Formula; System; Method; Remark; Solution energy (taking up bixbyite In2O3 and giving off monoclinic HfO2) [eV per In]; ΔE_vac(doped) − ΔE_vac(undoped) with ΔE_vac taken as dopant-side face minus far face [eV]
a free-standing (-111) film of 6 cation layers cut from monoclinic (P21/c) HfO2; bare, doped with 2 In for Hf and 1 O vacancy per 44 Å² cell, dopants in the second cation layer; LDA on r²SCAN+rVV10 geometries; not checked against measurements; 0.991; 0.06